Computed values

Calculations on Au4Ba2InMgZn4 [C2/m] with r²SCAN yield a formation energy of -0.51 eV/atom.
With MACE-MPA-0 (machine-learned potential), we obtain for AlLaZn [C2/m] a formation energy of -0.36 eV/atom.
Calculations on MgCd2Nd [Fm-3m] with GGA-PBEsol yield a formation energy of -0.31 eV/atom.
With GGA-PBEsol, we obtain for NaRhSe2 [R3m] a formation energy of -0.63 eV/atom.
Calculations on Na2S2Sr [P-3m1] with r²SCAN yield a formation energy of -1.74 eV/atom.
With GGA-PBEsol, we obtain for GaHf2N [R3m] a formation energy of -1.20 eV/atom.
Calculations on Ir7V [Fm-3m] with HSE yield a formation energy of -0.26 eV/atom.
Calculations on As2CaO8Pt [C2/m] with SevenNet-l3i5+D3(BJ) (machine-learned potential) yield a formation energy of -1.40 eV/atom.
With HSE, we obtain for Ga5Mg [P-62m] a formation energy of 0.02 eV/atom.
Calculations on Pt4S3Se5 [P3m1] with r²SCAN+D3(BJ) yield a formation energy of -0.46 eV/atom.
Calculations on Co2W [Immm] with AM05 (remark: doubtful: it includes the strain energy of another functional's geometry) yield a formation energy of 0.02 eV/atom.
Calculations on As8B2Ga5In [R3m] with GGA-PBEsol yield a formation energy of -0.05 eV/atom.
With SCAN, we obtain for Se7TaTeW3 [P3m1] (remark: doubtful: it includes the strain energy of another functional's geometry) a formation energy of -0.52 eV/atom.
With GGA-PBEsol, we obtain for CMo2NTa2 [Imm2] a formation energy of -0.53 eV/atom.
With GGA-PBEsol, we obtain for Ag6CuIn4Ni [Cm] a formation energy of -0.02 eV/atom.
With rVV10, we obtain for GaInSTe [P-3m1] a formation energy of -0.38 eV/atom.
With WC, we obtain for TaAu5 [P4/mmm] a formation energy of -0.06 eV/atom.
Calculations on Cu2SnCl6 [R3] with DFT-LDA (remark: doubtful: it includes the strain energy of another functional's geometry) yield a formation energy of -0.89 eV/atom.
With DFT-LDA, we obtain for Rb3PSe4 [I-43m] a formation energy of -0.84 eV/atom.
Calculations on MnNb3Ta2 [R-3m] with r²SCAN+rVV10 yield a formation energy of 0.08 eV/atom.
Calculations on S3SbSc3 [Cm] with r²SCAN yield a formation energy of -1.51 eV/atom.
With GGA-PBEsol, we obtain for CaSn2Te3 [Immm] a formation energy of -0.72 eV/atom.
Calculations on V3W5 [Im-3m] with DFT-LDA (remark: doubtful: it includes the strain energy of another functional's geometry) yield a formation energy of -0.07 eV/atom.
Calculations on AgBaBr6 [R-3m] with HSE yield a formation energy of -0.90 eV/atom.